First-principles data

Crystal & Symmetry & System & Method & Heat of solution of Co on Ta's site [eV] & Heat of solution of Co on Ta's site at saturation [eV] & Change of volume by one atom of Co on Ta's site [Å³] \\
\hline
β-Ta & P42/mnm & dilute Co solute & r2SCAN & -0.05 & 0.47 & -9.0 \\
Ta$_2$ZrN & P4/nmm, #129 & single cobalt impurity atom & r2SCAN & 0.45 & 0.99 & -6.8 \\